Within r²SCAN, Rb3VO4 [I-42m] is found to have a density of 3.407 g cm⁻³, an average distance from each atom to its closest neighbor of 2.120 Å, a lattice parameter a of 5.836 Å, a c lattice constant of 10.63 Å and a mean Rb-site bond distance (CN = 4) of 2.786 Å.
Within PET-OMat-S (machine-learned potential), BaLi4As2 [R-3m] is found to have a lowest zone-center optical phonon frequency (negative if imaginary) of 73.68 cm^-1.
In3GaB2As6 [P3m1] was studied in r²SCAN, where its lowest zone-center optical phonon frequency (negative if imaginary) equals 31.82 cm^-1.
Within DFT-LDA, InGaSSe [P3m1] (-1.5% (0001) biaxial strain) is found to have a volume of 23.7 Å³ per atom.
Within HSEsol, YPSe4 [P-1] (pressurized to 1 GPa) is found to have a computed E_gap of 1.95 eV.
ZrHfMo [P3m1] was studied in r²SCAN, where its lowest zone-center optical phonon frequency (negative if imaginary) equals 87.05 cm^-1.
HgCd6SeTe6 [R3m] was studied in PET-OMat-S+D3(BJ) (machine-learned potential), where its bulk modulus K equals 39 GPa.
Within HSE, In2Ga3AsP4 [Imm2] is found to have a computed E_gap of 1.59 eV.
Mg2YAg3 [P4/mmm] was studied in PET-MAD-S 1.6 (machine-learned potential) (remark: without LO-TO splitting), where its highest optical phonon frequency at Γ equals 229 cm^-1.
Within MACE-MPA-0 (machine-learned potential), Zr2Al3Ge [Pmm2] is found to have a lowest zone-center optical phonon frequency (negative if imaginary) of 98.13 cm^-1.
In2PbICl5 [P1] was studied in GGA-PBEsol, where its electron band mass equals 1.22 m₀.
BaAgZn2Ga [Imm2] (pressurized to 4 GPa) was studied in r²SCAN (remark: without LO-TO splitting), where its highest optical phonon frequency at Γ equals 191 cm^-1.